{"formula": "Sc3In7", "sg": "C2/m", "xc": "DFT (r2SCAN)", "3d orbital population per Sc atom (occupied states)": 2.0, "centre of gravity of the occupied Sc 3d states with respect to the Fermi energy [eV]": -1.50, "5s orbital population per In atom (occupied states)": 1.1, "centre of gravity of the occupied In 5s states with respect to the Fermi energy [eV]": -5.56, "5p orbital population per In atom (occupied states)": 2.1, "centre of gravity of the occupied In 5p states with respect to the Fermi energy [eV]": -3.17}
{"formula": "triclinic C20H17F5N2O2", "sg": "P1, triclinic", "xc": "r2SCAN+rVV10", "2p orbital population per N atom (occupied states)": 3.7, "N 2p-band center vs. VBM (occupied states) [eV]": -2.84, "2p orbital population per F atom (occupied states)": 5.2, "F 2p-band center vs. VBM (occupied states) [eV]": -6.39}
{"formula": "C4H17N8O4PS2", "sg": "P-1", "xc": "r2SCAN+rVV10", "2p orbital population per O atom (occupied states)": 5.0, "O 2p-band center vs. VBM (occupied states) [eV]": -3.12, "2p orbital population per N atom (occupied states)": 3.8, "N 2p-band center vs. VBM (occupied states) [eV]": -5.75, "3p orbital population per S atom (occupied states)": 4.4, "S 3p-band center vs. VBM (occupied states) [eV]": -1.29}
{"formula": "cubic CaYPt4", "sg": "F-43m, cubic", "xc": "DFT (r2SCAN)", "4d orbital population per Y atom (occupied states)": 2.1, "centre of gravity of the occupied Y 4d states with respect to the Fermi energy [eV]": -3.02, "5d orbital population per Pt atom (occupied states)": 9.0, "centre of gravity of the occupied Pt 5d states with respect to the Fermi energy [eV]": -3.48}
{"formula": "tetragonal MgPd9Cu2", "sg": "P4/mmm, tetragonal", "xc": "DFT (r2SCAN)", "4d orbital population per Pd atom (occupied states)": 9.4, "centre of gravity of the occupied Pd 4d states with respect to the Fermi energy [eV]": -2.65, "3d orbital population per Cu atom (occupied states)": 9.8, "centre of gravity of the occupied Cu 3d states with respect to the Fermi energy [eV]": -2.09}
{"formula": "triclinic C5H3Cl2NS5", "sg": "P-1, triclinic", "xc": "r2SCAN+rVV10", "2p orbital population per C atom (occupied states)": 2.6, "C 2p-band center vs. VBM (occupied states) [eV]": -5.41, "1s orbital population per H atom (occupied states)": 0.6, "H 1s-band center vs. VBM (occupied states) [eV]": -5.72, "2p orbital population per N atom (occupied states)": 2.7, "N 2p-band center vs. VBM (occupied states) [eV]": -5.79}
{"formula": "monoclinic RbSrFeBr5", "sg": "C2/c, monoclinic", "xc": "r2SCAN+U+rVV10", "4p orbital population per Rb atom (occupied states)": 6.0, "Rb 4p-band center vs. VBM (occupied states) [eV]": -9.66, "3d orbital population per Fe atom (occupied states)": 6.2, "Fe 3d-band center vs. VBM (occupied states) [eV]": -3.67, "4p orbital population per Br atom (occupied states)": 5.7, "Br 4p-band center vs. VBM (occupied states) [eV]": -1.75}
{"formula": "rhombohedral Pt6Zn8Ga", "sg": "R-3, rhombohedral", "xc": "DFT (r2SCAN)", "5d orbital population per Pt atom (occupied states)": 9.3, "centre of gravity of the occupied Pt 5d states with respect to the Fermi energy [eV]": -3.42, "3d orbital population per Zn atom (occupied states)": 10, "centre of gravity of the occupied Zn 3d states with respect to the Fermi energy [eV]": -7.22, "4s orbital population per Ga atom (occupied states)": 1.3, "centre of gravity of the occupied Ga 4s states with respect to the Fermi energy [eV]": -7.14}
{"formula": "rhombohedral Sc8Si3Te4S", "sg": "R-3m, rhombohedral", "xc": "DFT (r2SCAN)", "5p orbital population per Te atom (occupied states)": 4.7, "centre of gravity of the occupied Te 5p states with respect to the Fermi energy [eV]": -3.82, "3p orbital population per S atom (occupied states)": 4.8, "centre of gravity of the occupied S 3p states with respect to the Fermi energy [eV]": -5.08}
{"formula": "RaSr2O3", "sg": "P-3m1", "xc": "DFT (r2SCAN)", "2p orbital population per O atom (occupied states)": 5.4, "O 2p-band center vs. VBM (occupied states) [eV]": -0.71}
{"formula": "tetragonal Ca3Ni2V3O12", "sg": "I-42d, tetragonal", "xc": "r2SCAN+U", "3d orbital population per Ni atom (occupied states)": 8.2, "Ni 3d-band center vs. VBM (occupied states) [eV]": -4.41, "3d orbital population per V atom (occupied states)": 3.0, "V 3d-band center vs. VBM (occupied states) [eV]": -5.47, "2p orbital population per O atom (occupied states)": 5.0, "O 2p-band center vs. VBM (occupied states) [eV]": -4.80}
{"formula": "monoclinic K2Li2ThS4", "sg": "C2/m, monoclinic", "xc": "DFT (r2SCAN)", "3p orbital population per K atom (occupied states)": 6.0, "K 3p-band center vs. VBM (occupied states) [eV]": -12.89, "6d orbital population per Th atom (occupied states)": 2.3, "5f orbital population per Th atom (occupied states)": 0.7, "Th 5f-band center vs. VBM (occupied states) [eV]": -0.74, "3p orbital population per S atom (occupied states)": 5.0}
{"formula": "tetragonal AgMgAsO4", "sg": "I-4, tetragonal", "xc": "DFT (r2SCAN)", "2p orbital population per O atom (occupied states)": 5.1, "O 2p-band center vs. VBM (occupied states) [eV]": -3.24}
{"formula": "tetragonal ordered Mg0.5Zn2.5Zr2", "sg": "P4/mmm, tetragonal", "xc": "DFT (r2SCAN)", "4d orbital population per Zr atom (occupied states)": 3.6, "centre of gravity of the occupied Zr 4d states with respect to the Fermi energy [eV]": -1.81, "3d orbital population per Zn atom (occupied states)": 9.9, "centre of gravity of the occupied Zn 3d states with respect to the Fermi energy [eV]": -7.44}
{"formula": "monoclinic CaPbSiO5", "sg": "C2/c, monoclinic", "xc": "DFT (r2SCAN)", "6s orbital population per Pb atom (occupied states)": 0.9, "Pb 6s-band center vs. VBM (occupied states) [eV]": -7.12, "6p orbital population per Pb atom (occupied states)": 0.9, "Pb 6p-band center vs. VBM (occupied states) [eV]": -3.67, "3p orbital population per Si atom (occupied states)": 0.9, "Si 3p-band center vs. VBM (occupied states) [eV]": -3.53}
{"formula": "Ba2Ga3Bi2", "sg": "C2/m", "xc": "r2SCAN+rVV10", "5p orbital population per Ba atom (occupied states)": 6.0, "centre of gravity of the occupied Ba 5p states with respect to the Fermi energy [eV]": -14.21, "4s orbital population per Ga atom (occupied states)": 1.3, "centre of gravity of the occupied Ga 4s states with respect to the Fermi energy [eV]": -6.49, "4p orbital population per Ga atom (occupied states)": 2.3, "6s orbital population per Bi atom (occupied states)": 1.7}
{"formula": "monoclinic Ba3Zn2In4", "sg": "C2/m, monoclinic", "xc": "DFT (r2SCAN)", "5p orbital population per In atom (occupied states)": 2.8, "centre of gravity of the occupied In 5p states with respect to the Fermi energy [eV]": -1.81}
{"formula": "C4H4CdN10", "sg": "Pbcn", "xc": "r2SCAN+rVV10", "4d orbital population per Cd atom (occupied states)": 10, "Cd 4d-band center vs. VBM (occupied states) [eV]": -7.33, "2p orbital population per C atom (occupied states)": 1.9, "C 2p-band center vs. VBM (occupied states) [eV]": -6.53, "2p orbital population per N atom (occupied states)": 3.6, "N 2p-band center vs. VBM (occupied states) [eV]": -5.12}
{"formula": "ThI2Cl2", "sg": "C2/m", "xc": "r2SCAN+rVV10", "6d orbital population per Th atom (occupied states)": 2.1, "5f orbital population per Th atom (occupied states)": 0.6, "Th 5f-band center vs. VBM (occupied states) [eV]": -1.63, "5p orbital population per I atom (occupied states)": 5.2, "I 5p-band center vs. VBM (occupied states) [eV]": -0.92, "3p orbital population per Cl atom (occupied states)": 5.3}
{"formula": "hexagonal Sc3Au2Hg3", "sg": "P-62m, hexagonal", "xc": "DFT (r2SCAN)", "3d orbital population per Sc atom (occupied states)": 2.0, "centre of gravity of the occupied Sc 3d states with respect to the Fermi energy [eV]": -2.16, "5d orbital population per Au atom (occupied states)": 9.6, "centre of gravity of the occupied Au 5d states with respect to the Fermi energy [eV]": -5.40, "5d orbital population per Hg atom (occupied states)": 9.9, "centre of gravity of the occupied Hg 5d states with respect to the Fermi energy [eV]": -7.71}
{"formula": "monoclinic palladium(II) fluoride", "sg": "P21/c, monoclinic", "xc": "r2SCAN+rVV10", "4d orbital population per Pd atom (occupied states)": 8.4, "Pd 4d-band center vs. VBM (occupied states) [eV]": -1.67, "2p orbital population per F atom (occupied states)": 5.5, "F 2p-band center vs. VBM (occupied states) [eV]": -5.34}
{"formula": "cubic Ca4Rh3H12", "sg": "Im-3m, cubic", "xc": "DFT (r2SCAN)", "4d orbital population per Rh atom (occupied states)": 8.6, "centre of gravity of the occupied Rh 4d states with respect to the Fermi energy [eV]": -3.60, "1s orbital population per H atom (occupied states)": 1.3, "centre of gravity of the occupied H 1s states with respect to the Fermi energy [eV]": -6.01}
{"formula": "BaAuAs", "sg": "P63/mmc", "xc": "r2SCAN+rVV10", "4p orbital population per As atom (occupied states)": 4.5, "centre of gravity of the occupied As 4p states with respect to the Fermi energy [eV]": -2.98}
{"formula": "LaTc2Al2B", "sg": "P4/mmm", "xc": "DFT (r2SCAN)", "5d orbital population per La atom (occupied states)": 2.1, "centre of gravity of the occupied La 5d states with respect to the Fermi energy [eV]": -2.40, "4f orbital population per La atom (occupied states)": 0.2, "centre of gravity of the occupied La 4f states with respect to the Fermi energy [eV]": -1.50, "4d orbital population per Tc atom (occupied states)": 6.2, "centre of gravity of the occupied Tc 4d states with respect to the Fermi energy [eV]": -2.30}